Compound; System; Theory; Remark; Result
isolated neutral N–Al atom pair; lowest-lying state found, measured from the free-atom dissociation limit; scalar-relativistic LDA; not checked against measurements; "interaction potential at an internuclear distance of 0.7 Å 86.32 eV; interaction potential at an internuclear distance of 0.8 Å 55.14 eV; interaction potential at an internuclear distance of 0.9 Å 35.36 eV; interaction potential at an internuclear distance of 1 Å 21.39 eV; interaction potential at an internuclear distance of 1.1 Å 11.55 eV; interaction potential at an internuclear distance of 1.2 Å 5.048 eV"
isolated neutral Be–Ar atom pair; lowest-lying state found, measured from the free-atom dissociation limit; scalar-relativistic MP2; not checked against measurements; "interaction potential at an internuclear distance of 0.7 Å 98.60 eV; interaction potential at an internuclear distance of 0.8 Å 66.93 eV; interaction potential at an internuclear distance of 0.9 Å 44.66 eV; interaction potential at an internuclear distance of 1 Å 29.38 eV; interaction potential at an internuclear distance of 1.1 Å 19.29 eV; interaction potential at an internuclear distance of 1.2 Å 12.78 eV"
an isolated pair of neutral Si and As atoms; lowest electronic state found, relative to the separate atoms; scalar-relativistic ωB97M-V; not checked against measurements; "interaction potential at an internuclear distance of 1.8 Å -1.849 eV; interaction potential at an internuclear distance of 2 Å -3.077 eV"
an isolated pair of neutral K and Ba atoms; lowest electronic state found, relative to the separate atoms; scalar-relativistic CCSD(T); not checked against measurements; "interaction potential at an internuclear distance of 0.4 Å 3329.5 eV; interaction potential at an internuclear distance of 0.45 Å 2432.5 eV; interaction potential at an internuclear distance of 0.5 Å 1818.5 eV; interaction potential at an internuclear distance of 0.6 Å 1038.2 eV; interaction potential at an internuclear distance of 0.7 Å 631.0 eV; interaction potential at an internuclear distance of 0.8 Å 410.7 eV"